HSE gives a N vacancy defect paired with a S-on-N substitution in B1 N1 (F-43m) (remark: S_N–v_N(0) can rearrange into a lower defect; S_N–v_N can rearrange into a lower defect) a transition level above valence band (+1/0) of 3.58 eV and a transition level below conduction band (+1/0) of 2.22 eV.